Computed values

LiAgTe6 (P1, triclinic)
functional: r²SCAN+rVV10
total magnetic moment per atom: 0.00 μ_B/atom

MgSnTe2 (P6_3mc, hexagonal)
functional: r²SCAN+rVV10
total magnetic moment per atom: 0.00 μ_B/atom

A15 Nb3Sb
functional: r²SCAN
total magnetic moment per atom: 0.00 μ_B/atom

Se5S (P2/c)
functional: r²SCAN+rVV10
total magnetic moment per atom: 0.00 μ_B/atom

SnGe4Si2 (P-1)
functional: r²SCAN
total magnetic moment per atom: 0.00 μ_B/atom

Li2HfTiRhIrGeSi (R3m)
functional: r²SCANh
total magnetic moment per atom: 0.00 μ_B/atom

SrPt (P6_3/mmc, hexagonal)
functional: r²SCAN+rVV10
total magnetic moment per atom: 0.00 μ_B/atom

CaAl2TiN4 (R-3m, rhombohedral)
functional: HSE06
total magnetic moment per atom: 0.00 μ_B/atom

ScHf3C4 (R-3m, rhombohedral)
functional: r²SCAN
total magnetic moment per atom: 0.00 μ_B/atom

Ti2O3 (Immm)
functional: r²SCAN
total magnetic moment per atom: 0.00 μ_B/atom

Rb2Zn5Sb4 (Cmcm, orthorhombic)
functional: HSE06
total magnetic moment per atom: 0.00 μ_B/atom

Mg2AlVN4 (I-4)
functional: r²SCAN+rVV10
total magnetic moment per atom: 0.00 μ_B/atom

Hf3BeBN2 (R3m)
functional: r²SCAN
total magnetic moment per atom: 0.00 μ_B/atom

SnGe2Si (I-42d)
functional: HSE06
total magnetic moment per atom: 0.00 μ_B/atom

KAgTa2Si4O14 (Cmm2)
functional: r²SCAN
total magnetic moment per atom: 0.00 μ_B/atom

LiPt3O6 (Cmmm, orthorhombic)
functional: r²SCAN
remark: the magnetic order is undecided
total magnetic moment per atom: 0.06 μ_B/atom